Calculated properties

Compound & Case & Theory & Remark & Arrhenius activation energy of the reaction from the adsorbed state (250 °C) [eV] & Log10 of the rate constant of the reaction from the adsorbed state in s⁻¹ (250 °C) & Log10 of the reverse rate constant in s⁻¹ (250 °C) & Log10 of the reaction probability per collision (250 °C) \\
\hline
amorphous SiO2 with 4.1 OH per nm² & reaction O-H* + Ta(NtBu)(NMe2)3 → O-Ta(NtBu)(NMe2)2* + HNMe2 (Ta(NtBu)(NMe2)3 = (tert-butylimido)tris(dimethylamido)tantalum), 1.45 nm² cell, gas at 10 Pa & transition-state theory on HSE06-D3(BJ)//r²SCAN+rVV10 & r2SCAN+rVV10 missed its lab check on sticking probabilities; a lower path may exist; one patch of a glass that a learned potential made; the saddle may be that of another motion; the slab has a lower form & 0.21 & 10.1 & 5.6 & 0.0 \\